Calculated properties

compound, case, theory, remark, D(0 K) [eV]
gas-phase dissociation PEt⁻ → P⁻ + C2H5, -, ωB97M-V//ωB97X-D3(BJ), not checked against measurements, 2.64
dissociation of Sc(SH)⁺ into Sc⁺ and SH in the gas phase, -, ωB97M-V//ωB97X-D3(BJ), not checked against measurements, 3.34
the gas-phase dissociation IrFCl2⁻ → IrFCl + Cl⁻, -, ωB97M-V//ωB97X-D3(BJ), not checked against measurements, 2.24
AlCl3⁻(g) → AlCl2⁻(g) + Cl(g), -, ωB97M-V//ωB97X-D3(BJ), not checked against measurements, 3.82
gas-phase dissociation ZrCl3(OPh)⁺ → ZrCl3⁺ + OPh, -, ωB97M-V//ωB97X-D3(BJ), not checked against measurements, 3.61
gas-phase cleavage of the parent ion H2SO4⁺ into the fragment ion HOSO3⁺ and atomic H, parent molecule: sulfuric acid, ωB97M-V//ωB97X-D3(BJ), not checked against measurements, 5.10
the gas-phase dissociation SnH2I⁺ → SnH2⁺ (as loosely held pieces) + I, -, ωB97M-V//ωB97X-D3(BJ), not checked against measurements, 1.80
gas-phase dissociation AsPhCl2⁻ → AsPhCl + Cl⁻, -, ωB97M-V//ωB97X-D3(BJ), not checked against measurements, 1.17
the gas-phase dissociation CFCl3⁺ (in loosely held pieces) → CFCl2 + Cl⁺, -, ωB97M-V//ωB97X-D3(BJ), not checked against measurements, 5.08
gas-phase dissociation PMe2(NEt2)⁺ → PMe(NEt2)⁺ + CH3, -, ωB97M-V//ωB97X-D3(BJ), not checked against measurements, 1.91
the gas-phase dissociation IrO2F⁺ → IrO2 + F⁺, -, ωB97M-V//ωB97X-D3(BJ), not checked against measurements, 10.47
the gas-phase dissociation Ru(NMe2)2⁻ → Ru(NMe2)⁻ + NMe2, -, ωB97M-V//ωB97X-D3(BJ), not checked against measurements; a ground state's spin is unsure; spin-contaminated, 3.08
SiCl(OH) + Cl⁺ dissociation channel of isolated SiCl2(OH)⁺, -, ωB97M-V//ωB97X-D3(BJ), not checked against measurements, 8.16
the gas-phase dissociation YCl3(AsH3)⁻ → YCl3⁻ + AsH3, -, ωB97M-V//ωB97X-D3(BJ), not checked against measurements, 0.21
gas-phase dissociation TeMe(SH)⁻ → TeMe⁻ + SH, -, ωB97M-V//ωB97X-D3(BJ), not checked against measurements, 1.37
gas-phase dissociation SnH3Et⁻ → SnH3⁻ + C2H5, -, ωB97M-V//ωB97X-D3(BJ), not checked against measurements; the ion is at best metastable, 0.26
gas-phase cleavage of the parent ion WOS⁺ into the fragment ion WS⁺ and atomic O, -, ωB97M-V//ωB97X-D3(BJ), not checked against measurements, 6.09
gas-phase dissociation HfCpF3⁻ → HfCpF2⁻ + F, -, ωB97M-V//ωB97X-D3(BJ), not checked against measurements; the ion is at best metastable; a dipole-bound anion wouldn't show in this basis, 6.14
gas-phase dissociation Al(NEt2)3⁺ → Al(NEt2)2⁺ + NEt2, -, ωB97M-V//ωB97X-D3(BJ), not checked against measurements, 2.31
gas-phase dissociation Cu(nacnac)(PH3)⁺ → Cu(nacnac) + PH3⁺, "nacnac: N,N'-dimethyl-2,4-pentanediiminato", ωB97M-V//ωB97X-D3(BJ), not checked against measurements, 4.63
the gas-phase dissociation InMe2(AsH3)⁺ → InMe(AsH3) + CH3⁺, -, ωB97M-V//ωB97X-D3(BJ), not checked against measurements, 5.61
S⁺ formation from BeS⁺ by Be loss in the gas phase, -, ωB97M-V//ωB97X-D3(BJ), not checked against measurements, 4.70
MoH2F⁻(g) → MoHF⁻(g) + H(g), -, ωB97M-V//ωB97X-D3(BJ), not checked against measurements, 2.79
gas-phase dissociation MoCl2(NCMe)⁺ (rearranged) → MoCl2 + MeCN⁺, NCMe: acetonitrile, ωB97M-V//ωB97X-D3(BJ), "not checked against measurements; unsure, as CCSD(T) disagrees", 6.05
the gas-phase dissociation V(SiH3)Cl3⁺ (rearranged) → VCl3 + SiH3⁺, -, ωB97M-V//ωB97X-D3(BJ), not checked against measurements, 1.94
InHBr + H⁺ dissociation channel of isolated InH2Br⁺, -, ωB97M-V//ωB97X-D3(BJ), not checked against measurements, 6.70
the gas-phase dissociation Mo(CO)3(PMe3)⁺ → Mo(CO)2(PMe3)⁺ + CO, -, ωB97M-V//ωB97X-D3(BJ), not checked against measurements; far from the other functionals, 1.34
gas-phase dissociation ReO(NMe2)⁻ → Re(NMe2)⁻ + O, -, ωB97M-V//ωB97X-D3(BJ), not checked against measurements, 7.34
the gas-phase dissociation AlH2(OH2)⁺ → AlH2⁺ + H2O, -, ωB97M-V//ωB97X-D3(BJ), not checked against measurements, 2.10
gas-phase dissociation Rh(hfac)(CO)⁺ → Rh(CO)⁺ + hfac, hfac: hexafluoroacetylacetonato, ωB97M-V//ωB97X-D3(BJ), not checked against measurements, 2.90
TaCl5(NH3)⁻(g) → TaCl4(NH3)⁻(g) + Cl(g), -, ωB97M-V//ωB97X-D3(BJ), not checked against measurements, 4.44
the gas-phase dissociation iPr-amd⁺ (rearranged) → (CH3)2CHNC(CH3)NC(CH3)2 + H⁺, "parent molecule: the neutral radical of the N,N'-diisopropylacetamidinato ligand", ωB97M-V//ωB97X-D3(BJ), not checked against measurements, 9.26